First-principles data

Rb₂Na₂SeTe [P4mm, #99] was studied in PET-OMat-S (machine-learned potential), where its compression modulus equals 17 GPa.

V4CP2N [P-3m1] was studied in PET-OMat-S (machine-learned potential), where its compression modulus equals 209 GPa.

YIrAl₂ [Cmcm, #63] was studied in PET-OMat-S (machine-learned potential), where its compression modulus equals 93 GPa.

Li₂PbF₆ [P-31m, #162] was studied in PBEsol, where its compression modulus equals 56 GPa.

Within PBEsol, Sn₂Ge₃SiN₈ [R3m, #160] is found to have a compression modulus of 217 GPa.

Within SevenNet-0 (machine-learned potential), Lu2InGe [Amm2] is found to have a compression modulus of 69 GPa.

BaSrCl4 [P4/mmm] (1 + 1 superlattice) was studied in PBEsol, where its compression modulus equals 36 GPa.

BeCd2S2Se [Imm2] was studied in PBEsol, where its compression modulus equals 66 GPa.

CuAg [Pmmn] was studied in LDA, where its compression modulus equals 154 GPa.

Within PET-OMAD-S (machine-learned potential), GaAlAsBi [P3m1, #156] is found to have a compression modulus of 49 GPa.

InBPAs [Pmm2, #25] was studied in PET-OMAD-S (machine-learned potential), where its compression modulus equals 89 GPa.

Mg₄Pt₃AuGa₂ [C2, #5] was studied in PBEsol, where its compression modulus equals 105 GPa.

Al₃N₂P [I-4m2, #119] was studied in N12, where its compression modulus equals 155 GPa.

Within LDA, Cs₅AuO₂Se [P4/mmm, #123] is found to have a compression modulus of 26 GPa.

Within LDA, NbVMn2 [Fm-3m] is found to have a compression modulus of 264 GPa.

Within PET-OMat-S (machine-learned potential), Zr₃RuZn₂ [P4/mmm, #123] is found to have a compression modulus of 121 GPa.

MgZr₂Ti [P4/mmm, #123] was studied in EAM (force field), where its compression modulus equals 102 GPa.

Within PBEsol, InGa₄Sb₅ [Imm2, #44] is found to have a compression modulus of 49 GPa.

Within PBEsol+D4, Ca₃SeC₃ [Cmmm, #65] is found to have a compression modulus of 61 GPa.

Within HISS, NaIn2BiI6 [R3] is found to have a compression modulus of 12 GPa.

Within PBEsol, Cs₂Na₃LiF₆ [C2, #5] is found to have a compression modulus of 36 GPa.

Within PBEsol, TlScTe₂ [R3m, #160] is found to have a compression modulus of 38 GPa.

Within PBEsol, Cu₂Ga₂SeSTe₂ [C2, #5] is found to have a compression modulus of 65 GPa.

Y₂AuGe [Amm2, #38] was studied in PBEsol, where its compression modulus equals 88 GPa.